Crystal	System	Method	Remark	Quadrupole coupling C_Q of ⁶⁷Zn [MHz]	Field-gradient asymmetry η
amorphous InGaZnO4	Zn atom (with a share of the trapped electrons; neighbours O at 1.93, 1.99 and 2.12 Å; nearest metal In at 2.69 Å; 2.92 Å from the defect) at interstitial H (charge -1; as a hydroxyl; nearest metals Ga at 2.5 Å, In at 2.6 Å, Zn at 2.8 Å, Zn at 2.9 Å and In at 3.1 Å)	LAK on r²SCAN geometries	such values missed their lab check; a learned potential made the glass; it may ionize in a larger cell; metals trap two of the electrons, and in HSE06 such forms are almost never as stable as charge +1	33.8	0.58